DFT results

| Compound | System | Functional | Remark | Result |
|---|---|---|---|---|
| gaseous Zr(OMe)3(SMe) | name: (methanethiolato)trimethoxozirconium | ωB97M-V without VV10//ωB97X-D3(BJ) | - | dipole moment 2.77 D |
| gaseous SnH2(PMe3) | name: dihydrido(trimethylphosphine)tin | ωB97M-V without VV10//ωB97X-D3(BJ) | - | dipole moment 5.34 D |
| gaseous RuH(PF3) | name: hydrido(trifluorophosphine)ruthenium | ωB97M-V without VV10//ωB97X-D3(BJ) | - | dipole moment 4.16 D |
| an isolated pair of neutral H and K atoms | lowest electronic state found, positive if the K end is positive | scalar-relativistic r²SCAN | - | net electric dipole at a pair distance of 0.05 Å 0.44 D; net electric dipole at a pair distance of 0.07 Å 0.70 D; net electric dipole at a pair distance of 0.1 Å 0.91 D; net electric dipole at a pair distance of 0.125 Å 0.86 D; net electric dipole at a pair distance of 0.15 Å 0.68 D; net electric dipole at a pair distance of 0.2 Å -0.14 D |
| gaseous ZrF4 | from the crystal with space group P42/m, 8 formula units per primitive cell | rev-vdW-DF2 | - | dipole moment 0.00 D; lowest harmonic frequency ω_min 159 cm-1 |
| an isolated pair of neutral Si and Fe atoms | lowest electronic state found, positive if the Fe end is positive | scalar-relativistic r²SCAN | - | net electric dipole at a pair distance of 1.1 Å 2.56 D; net electric dipole at a pair distance of 1.2 Å -0.87 D; net electric dipole at a pair distance of 1.3 Å -0.32 D; net electric dipole at a pair distance of 1.4 Å 0.28 D; net electric dipole at a pair distance of 1.5 Å 0.81 D; net electric dipole at a pair distance of 1.6 Å 1.20 D |
| gaseous Pt(CH2)(CH3)2Cp | - | ωB97X-D3(BJ) | - | dipole moment 1.63 D |
| gaseous W(NEt2)6 | - | PBE0-D3(BJ) | - | dipole moment 0.00 D; HOMO eigenvalue -5.31 eV; calculated HOMO–LUMO gap 4.18 eV; ZPVE 2210.5 kJ/mol; molar entropy under standard conditions of pressure, 298 K 964 J/(mol K); strongest IR band position (harmonic) 1044 cm-1 |
| gaseous GaCl2H, the monomer of Ga2Cl4H2 | from the crystal with space group C2/c, 2 formula units per primitive cell | rev-vdW-DF2 | - | dipole moment 1.75 D; lowest harmonic frequency ω_min 131 cm-1 |
| isolated neutral Al–Pb atom pair | lowest-energy state found, μ > 0 for Pb(δ+) polarity | scalar-relativistic r²SCAN | - | net electric dipole at a pair distance of 2 Å -0.66 D; net electric dipole at a pair distance of 2.2 Å 0.05 D; net electric dipole at a pair distance of 2.4 Å -0.10 D |
| gaseous Ni(EtCp) | name: (ethylcyclopentadienyl)nickel | ωB97M-V without VV10//ωB97X-D3(BJ) | - | dipole moment 2.23 D |
| gaseous Mo(NtBu)(NMe2)2 | name: (tert-butylimido)bis(dimethylamido)molybdenum | ωB97M-V without VV10//ωB97X-D3(BJ) | a ground state's spin is unsure | dipole moment 1.00 D |
| gaseous Sn(OMe) | name: methoxotin | ωB97M-V without VV10//ωB97X-D3(BJ) | - | dipole moment 1.24 D |
| gaseous SiH2 | name: silylene | ωB97M-V without VV10//ωB97X-D3(BJ) | - | dipole moment 0.00 D; electronic contribution to the mean static polarizability 5.32 Å^3 |
| gaseous HfF4(AsH3) | - | PBE0-D3(BJ) | - | dipole moment 3.83 D; HOMO eigenvalue -9.06 eV; calculated HOMO–LUMO gap 8.20 eV; ZPVE 83.7 kJ/mol; molar entropy under standard conditions of pressure, 298 K 427 J/(mol K); strongest IR band position (harmonic) 636 cm-1 |
| gaseous AlMe3(C2H4) | name: (ethylene)trimethylaluminium | ωB97M-V without VV10//ωB97X-D3(BJ) | - | dipole moment 2.26 D |
| an isolated pair of neutral Mg and W atoms | lowest electronic state found, positive if the W end is positive | scalar-relativistic r²SCAN | - | net electric dipole at a pair distance of 0.6 Å 1.52 D; net electric dipole at a pair distance of 0.7 Å 2.15 D; net electric dipole at a pair distance of 0.8 Å 2.26 D; net electric dipole at a pair distance of 0.9 Å 0.90 D; net electric dipole at a pair distance of 1 Å -0.32 D; net electric dipole at a pair distance of 1.1 Å -0.23 D |
| gaseous Hf(Si(OH)3)Cp2Cl | - | ωB97X-D3(BJ) | - | dipole moment 2.38 D |
| gaseous SnH2 | name: tin dihydride | ωB97M-V without VV10//ωB97X-D3(BJ) | - | dipole moment 0.69 D |
| gaseous Ti(SiH2Cl)Cl3 | - | ωB97X-D3(BJ) | - | dipole moment 1.08 D |
| gaseous Ti(CH3NCH2)(N(CH3)2)3 | - | ωB97X-D3(BJ) | - | dipole moment 4.14 D |
| gaseous Rh(SiH3)(CO)4 | name: tetracarbonyl(silyl)rhodium | ωB97M-V without VV10//ωB97X-D3(BJ) | - | dipole moment 1.23 D |
| gaseous TiCl3Br | name: bromotrichlorotitanium | ωB97M-V without VV10//ωB97X-D3(BJ) | - | dipole moment 0.13 D |
| an isolated pair of neutral Al and Sr atoms | lowest electronic state found, positive if the Sr end is positive | scalar-relativistic r²SCAN | - | net electric dipole at a pair distance of 0.5 Å 2.79 D; net electric dipole at a pair distance of 0.6 Å 3.59 D; net electric dipole at a pair distance of 0.7 Å 3.92 D; net electric dipole at a pair distance of 0.8 Å 5.11 D; net electric dipole at a pair distance of 0.9 Å 4.92 D; net electric dipole at a pair distance of 1 Å 5.09 D |
| gaseous TaCl4Br | name: bromotetrachlorotantalum | ωB97M-V without VV10//ωB97X-D3(BJ) | - | dipole moment 0.18 D |
| gaseous PCl | - | PBE0-D3(BJ) | - | dipole moment 0.46 D; HOMO eigenvalue -6.90 eV; calculated HOMO–LUMO gap 4.03 eV; ZPVE 3.3 kJ/mol; molar entropy under standard conditions of pressure, 298 K 237 J/(mol K); strongest IR band position (harmonic) 557 cm-1 |
| gaseous Si(nPr)(OMe)3 | - | PBE0-D3(BJ) | - | dipole moment 0.99 D; HOMO eigenvalue -7.83 eV; calculated HOMO–LUMO gap 7.65 eV; ZPVE 585.2 kJ/mol; molar entropy under standard conditions of pressure, 298 K 517 J/(mol K); strongest IR band position (harmonic) 1147 cm-1 |
| gaseous Nb(iPr)Cl4 | - | PBE0-D3(BJ) | - | dipole moment 2.54 D; HOMO eigenvalue -8.01 eV; calculated HOMO–LUMO gap 4.37 eV; ZPVE 257.8 kJ/mol; molar entropy under standard conditions of pressure, 298 K 474 J/(mol K); strongest IR band position (harmonic) 407 cm-1 |
| an isolated pair of neutral Sc and Te atoms | lowest electronic state found, positive if the Te end is positive | scalar-relativistic r²SCAN | - | net electric dipole at a pair distance of 2 Å -4.56 D; net electric dipole at a pair distance of 2.2 Å -5.06 D |
| gaseous InMe2(dmp) | name: (3-dimethylaminopropyl)dimethylindium (DADI) | ωB97M-V without VV10//ωB97X-D3(BJ) | - | dipole moment 3.39 D |
| gaseous Sn(vinyl)Cl3 | - | PBE0-D3(BJ) | - | dipole moment 3.52 D; HOMO eigenvalue -9.07 eV; calculated HOMO–LUMO gap 7.01 eV; ZPVE 119.7 kJ/mol; molar entropy under standard conditions of pressure, 298 K 408 J/(mol K); strongest IR band position (harmonic) 385 cm-1 |
| gaseous Pd(C8H11O2)2 (C8H11O2 has SMILES CC(=O)C1=C([O-])CCCC1) | from the crystal with space group Pbca, 4 formula units per primitive cell | rev-vdW-DF2 | - | dipole moment 0.00 D; mean r(Pd–O) 1.980 Å |